| crystal | case | functional | remark | activation energy E<sub>a</sub> from the lowest-energy pre-reaction state at the bond [eV] |
|---|---|---|---|---|
| SiO<sub>2</sub> in the amorphous state | reaction Si-O + H2O → Si-OH + H-O of one molecule with one Si-O bond, for the bond that gave the lowest TS in the search | r2SCAN+rVV10 | barely checked against measurements; a learned potential made the glass; probably about 0.2 eV too low, to judge by coupled cluster on molecules; the attacked bond doesn't fully break | 0.79 |